Calculated properties

Compound & Symmetry & System & Functional & Nearest-neighbour Ar–Se distance, charge state 0 [Å] \\
\hline
rhombohedral Bi2Se3 & R-3m & interstitial Ar & DD-RSH-CAM & 3.02 \\